Calculated properties

Task: estimate the HSE06 (relaxed in HSE06) result for one added water molecule (whole or as two hydroxyls) in amorphous In-Zn oxide (In:Zn = 5:1) (mean across sites adjacent to voids) (remark: a learned potential made the glass; not checked against measurements, and a related check on crystals missed).
Answer: total energy of the two-hydroxyl configuration minus that of the molecular configuration -0.71 eV

Q: What does DD-PBE0 on r2SCAN geometries give for one Ca interstitial in carbon-doped oxide (SiCOH) with one in four bridges being CH2 (charge q = +2, average of all cells) (remark: not checked against measurements; the glass is a bond-switching model)?
A: The barrier to diffuse 10 Å from its lowest-energy site is 1.53 eV.

Task: estimate the PBEsol ΔSCF on r2SCAN+rVV10 geometries result for a C atom (in C2H6ClSi; bonded to 3 H and Si; one of 2 alike) of the adsorbed product of the step O-H* + SiMe3Cl → O-SiMe2Cl* + CH4 on am-SiO2 with a surface OH concentration of 4.1 per nm² (surface coverage 0.69 nm⁻²) (remark: its lab check passed, but had no case like this; one small patch, and a learned potential made the glass; the surface is metastable, as it has a lower form; the product may have lower forms).
Answer: binding energy E_b of the carbon 1s level with respect to the vacuum level of the surface without adsorbates (calibrated to one measured line) 290.17 eV

Q: What does ωB97M-V//r2SCAN+rVV10 give for the ligand transfer F* + AlCl(CH3)2 → CH3* + AlFCl(CH3), which hands CH3 to a top Zr atom (originally bonded to 6 F; already with 2 CH3 in place of as many F) on β-ZrF4(100) (1.54 nm² cell) (remark: not checked against measurements; the ligand ends on another atom)?
A: The ΔE_r from isolated reactants to desorbed products is 1.27 eV and the desorption energy (E_des) of the gas-phase product is 0.61 eV.

Task: estimate the PBE0-D3(BJ)//ωB97X-D3(BJ) result for gaseous NiHF (name: fluorohydridonickel) (remark: not checked against measurements; not a one-electron transition, so may not be a spectrum's first strong band).
Answer: ionization energy without geometry relaxation 11.49 eV

Q: What does RPBE on rescaled PBEsol geometries give for atomic O_ads on the (100) face of cubic Cu (space group Fm-3m, cubic) (non-reconstructed (9 -1 1) slab, steps ∥ [011], 11.4 Å terraces, 7.6 Å of step per O atom) (remark: not checked against measurements; sensitive to the k-mesh; the binding is too near zero to tell its sign)?
A: The energetic preference for the best step site over the best terrace site (positive for accumulation at steps) is 0.00 eV, the change in step energy per unit length on moving O from the terrace to the step is 0 meV/Å, the log10 of the step-to-terrace site occupancy ratio (most stable site of each, dilute Boltzmann estimate at 25 °C) is 0.1, the log10 of the step-to-terrace site occupancy ratio (most stable site of each, dilute Boltzmann estimate at 200 °C) is 0.0 and the log10 of the step-to-terrace site occupancy ratio (most stable site of each, dilute Boltzmann estimate at 400 °C) is 0.0.

Task: estimate the r²SCAN result for the C_N defect in cubic BN (space group F-43m, cubic) (minimum-energy configuration at every charge state) (remark: not checked against measurements).
Answer: V_rel (q = 0) 2.1 Å^3, rate of change of formation energy with (001) in-plane biaxial tensile strain at charge 0 -81 meV/%, strain derivative of the defect formation energy for uniaxial stress along [110] (tensile strain positive), charge state 0, minimum over defect orientations -54 meV/% and dE_f/dε for uniaxial stress ∥ [110] (ε > 0 in tension, q = 0, max. over orientations) -28 meV/%

Q: What does LDA give for zinc-blende GaN doped with 12.5% Mg on the cation sublattice and compensated by 4.17% vacancies on the N sublattice (no applied stress, one SQS realization with cell contents Ga42Mg6N46) (remark: not checked against measurements)?
A: The energy difference from the wurtzite phase, E − E_wurtzite is 28.2 meV per formula unit.

Q: What does r²SCAN give for slip by 1/2[1-10] on the (111) plane in cubic GaP (space group F-43m, cubic) (shuffle set, n = 10×10²⁰ cm⁻³)?
A: The magnitude of the slip vector is 3.855 Å.

Q: What does transition-state theory on r2SCAN+rVV10 give for the reaction O-H* + Mo(NMe2)4 → O-Mo(NMe2)3* + HNMe2 (Mo(NMe2)4 = tetrakis(dimethylamido)molybdenum) at a full inhibitor layer of aniline (bound by aniline + OH* → C6H6N* + H2O; 4.5 per nm²) on amorphous Al2O3 with 7.2 OH per nm² (1.11 nm² cell, gas at 10 Pa) (remark: not checked against measurements; from a constrained structure, not a true saddle; its electronic state is in doubt; one patch of a glass that a learned potential made; other bonds change too; the final products' energy is unknown; the slab has a lower form; with estimated vibrations)?
A: The log10(r_net / s⁻¹) per site at 150 °C, competing reactions neglected is -128.4, the log10(r_net / s⁻¹) per site at 250 °C, competing reactions neglected is -104.9 and the log10(r_net / s⁻¹) per site at 350 °C, competing reactions neglected is -88.9.

Q: What does ωB97M-V//ωB97X-D3(BJ) give for the gas-phase dissociation Ir(CNMe)⁻ → Ir⁻ + CNMe (CNMe: methyl isocyanide) (remark: not checked against measurements; unsure, as CCSD(T) disagrees; includes a large, rough spin-orbit shift)?
A: The energy change on dissociation at 0 K is 1.66 eV.

Q: What does LDA give for cubic zinc-blende GaN with 4.17% of the cations substituted by Zn and 4.17% by Hf (no applied stress, one SQS realization with cell contents Ga44Zn2Hf2N48) (remark: not checked against measurements)?
A: The energy difference from the wurtzite phase, E − E_wurtzite is 21.3 meV per formula unit.

Q: What does r²SCAN give for an In atom (bonded to 4 O; to 5 O without the defect; 1.77 Å from the defect) at an O vacancy holding one H (charge -1; as H on metal; the missing O was bonded to 1 In and 3 Zn; nearest metals In at 1.6 Å, In at 1.8 Å, Zn at 2.0 Å, Zn at 3.6 Å and In at 3.9 Å) in amorphous InGaZnO4 (cooled at 270 K/ps) (remark: not checked against measurements; a learned potential made the glass; metals trap two of the electrons, and in HSE06 such forms are almost never as stable as charge +1; includes a lasting rearrangement of the glass; without the cell's charged background, about 0.2 eV higher per unit of positive charge; with the core hole its sign may differ)?
A: The In 1s BE shift (initial state only) vs. mean In BE of the defect-free film is 0.83 eV and the initial-state ΔBE(In 1s) vs. the same atom without the defect is 0.72 eV.

Task: estimate the r²SCAN result for the Cr_W defect in cubic W (space group Im-3m, cubic).
Answer: defect relaxation volume (216-site supercell) -3.9 Å^3, distance from the point-defect atom to the closest tungsten atom 2.72 Å and Bader charge on the Cr point-defect atom 0.40 e

Task: estimate the HSE06 result for the F dopant at the O site of amorphous In-Ga-O with cation ratio In:Ga = 2:1 (remark: a learned potential made the glass; not checked against measurements; some of its traps are shallow in r2SCAN, and may ionise in a larger cell).
Answer: standard deviation of the (+1/-1) charge transition level over sites 0.36 eV

Q: What does r2SCAN-D4//ωB97X-D3(BJ) give for the gas-phase dissociative ionization e⁻ + SiH2(NCO) → SiH(NCO) + H⁺ + 2 e⁻ (remark: not checked against measurements)?
A: The thermochemical onset at 0 K is 16.37 eV.

Q: What does HSE06 give for Al on Si's site next to Al on Si's site in diamond cubic Si (space group Fd-3m) (charge -1, spin 1/2, about D3d symmetry, nucleus: Al with 3 Si at 2.40 to 2.41 Å and 1 Al at 2.64 Å, part of the defect and with the most spin, mean of 2 alike) (remark: the isotropic part lacks core polarization)?
A: The ²⁷Al isotropic hyperfine coupling constant is 40.9 MHz and the ²⁷Al anisotropic hyperfine constant b (A∥ = a + 2b) is 33.4 MHz.

Task: estimate the PBEsol result for randomly placed Si atoms on Al sites in Al (space group Fm-3m) (2.9 per 100 lattice sites).
Answer: typical d_NN(Si–Si) 4.40 Å, typical shortest Si–Al distance for each Si atom 2.78 Å and typical d_NN(Al–Al) 2.81 Å

Q: What does harmonic transition-state theory on optB88-vdW//rev-vdW-DF2 give for *CHC(CF3)O + *O → *CC(CF3)O + *OH on Rh(111) (remark: the same calculation in rev-vdW-DF2 missed its lab check on barriers)?
A: The lg(k_f/s⁻¹) at 200 °C, site-normalised, unit coverages is -1.1, the lg(k_f/s⁻¹) at 300 °C, site-normalised, unit coverages is 1.4, the lg(k_f/s⁻¹) at 400 °C, site-normalised, unit coverages is 3.2 and the base-10 logarithm of the per-site reverse rate constant in s⁻¹ at 300 °C and unit coverages is 3.5.

Q: What does r2SCAN-D4//PBE0-D3(BJ) give for gaseous Mo(OtBu)4 (remark: a ground state's spin is unsure)?
A: The singlet → triplet spin-state energy ΔE is -3.0 kJ/mol.

Task: estimate the rev-vdW-DF2 result for an adlayer of CHC on Mo(111) (1.2 nm² cell) (remark: the surface itself rearranges; at best metastable in rev-vdW-DF2; a forced packing, past saturation).
Answer: surface work function at 14.1 adsorbates/nm² 4.17 eV and mean Bader charge per adsorbate at 14.1 per nm² -0.88 e

Q: What does rev-vdW-DF2 give for Al(C2H5)Br2 on the Al-terminated (110) surface of Al3Ti (remark: this method missed its lab check; some starts fell apart, so it may be short-lived)?
A: The adsorption energy E_ads (negative = bound) is -1.93 eV and the E_f (vs. Al(s), HBr(g), CH4(g), H2(g)) is -2.67 eV.

Q: What does optB88-vdW on rev-vdW-DF2 geometries give for an ordered monolayer of the phosphonic acid C12H27O3P (R-PO(OH)2 → RPO3H* + H*, R = dodecyl, H* on a surface anion) on bare rutile TiO2(110) (molecules packed at 3.49 per nm², 2 to a cell) (remark: this kind of calculation missed its lab check; sensitive to the slab's thickness; such changes were mostly too negative; protons moved, so the layer isn't quite the equation's product)?
A: The surface-dipole contribution to the work function change on coating (vacuum-level step, no band bending) is -1.46 eV.

Task: estimate the r2SCAN+rVV10//rev-vdW-DF2 result for Ru(10-15) with adsorbed CH2NH (remark: the same calculation in rev-vdW-DF2 missed its lab check on binding energies).
Answer: Gibbs adsorption energy within the harmonic approximation at 200 °C and 10 Pa -1.29 eV, Gibbs adsorption energy within the harmonic approximation at 300 °C and 10 Pa -1.03 eV and Gibbs adsorption energy within the harmonic approximation at 400 °C and 10 Pa -0.77 eV

Task: estimate the ωB97M-V without VV10//ωB97X-D3(BJ) result for gaseous SiF(SH) (name: fluoro(sulfanyl)silicon) (remark: not checked against measurements).
Answer: orientationally averaged static electronic polarizability 7.84 Å^3

Task: estimate the r2SCAN-D4/SMD//B3LYP-D4 with no outer waters result for the aqueous conversion of [Fe(NO3)(H2O)5]²⁺ (pentagonal bipyramidal, sextet, ligand bound by 2 O) to [Fe(NO3)(H2O)4]²⁺ (octahedral, sextet, ligand bound by 2 O) (balanced by liquid water; ligand, in any protonation state: nitrate) (remark: not checked against measurements).
Answer: standard Gibbs free energy change at 25 °C 21.9 kJ/mol

Q: What does transition-state theory with Eckart tunneling on ωB97M-V//ωB97X-D3(BJ) (ωB97X-V for some structures) give for MoCl4 + SiH2Cl2 → Mo(SiHCl2)Cl3 + HCl (silylation, gas phase) (remark: not checked against measurements)?
A: The log10 of the high-pressure-limit rate constant (cm³ molecule⁻¹ s⁻¹) at 100 °C is -34.9, the log10 of the high-pressure-limit rate constant (cm³ molecule⁻¹ s⁻¹) at 200 °C is -30.5, the log10 of the high-pressure-limit rate constant (cm³ molecule⁻¹ s⁻¹) at 300 °C is -27.6 and the log10 of the high-pressure-limit rate constant (cm³ molecule⁻¹ s⁻¹) at 400 °C is -25.5.

Q: What does LAK on r2SCAN geometries give for a Zn atom (bonded to 5 O; 3.39 Å from the defect) at an O vacancy (charge +2; the missing O was bonded to 1 Ga and 3 Zn; nearest metals Zn at 1.9 Å, Zn at 2.4 Å, Ga at 2.8 Å, Zn at 3.0 Å and Zn at 3.1 Å) in a-In–Ga–Zn–O with cation ratio In:Ga:Zn = 1:3:6 (remark: such values missed their lab check; a learned potential made the glass)?
A: The QCC C_Q for Zn-67 is 13.6 MHz.

Task: estimate the HSE06 on r2SCAN geometries result for an O atom (bonded to 2 Ga and 1 Zn; 3.85 Å from the defect) at an O vacancy holding two H (charge 0; as two H on metals; the missing O was bonded to 1 In and 2 Ga; nearest metals Ga at 1.8 Å, In at 2.1 Å, Ga at 2.5 Å, Zn at 3.3 Å and Ga at 3.4 Å) in a-In–Ga–Zn–O with cation ratio In:Ga:Zn = 2:3:1 (remark: such values missed their lab check; a learned potential made the glass).
Answer: NQCC C_Q for ¹⁷O 5.43 MHz

Q: What does HSE06 give for interstitial H in amorphous In-Ga-Zn-O with an In:Ga:Zn atomic ratio of 5:1:6 (remark: a learned potential made the glass; not checked against measurements; the RPA puts such levels lower in energy)?
A: The standard deviation across defect sites of the +1/-1 thermodynamic transition level (non-hydride configurations excluded at charge -1) is 0.16 eV.

Task: estimate the r2SCAN+rVV10 result for the reaction 1/2 S2(g) → S(surface) on initially bare NiAl(110), after adsorbing 4.3 S per nm² (0.92 nm² cell) (remark: this method missed its lab check).
Answer: mean energy change of the reaction on going from zero to this coverage -2.62 eV and mean reaction energy between 1.1 nm⁻² and this coverage -2.60 eV

Task: estimate the RPBE//rev-vdW-DF2 result for the reaction MoF3* → MoF2* + F* on Si-terminated hexagonal MoSi2(10-11) (remark: the surface itself rearranges; a bond is so stretched that an adsorbate may be little more than its pieces; the saddle has no imaginary mode on a rigid slab; the barrier may be too low, as DFT didn't follow the whole path; the barrier may be far too high, as the path may not begin at the reactant's lowest pose; the path may not begin at the reactant's pose).
Answer: transition-state energy relative to the adsorbed reactant 0.65 eV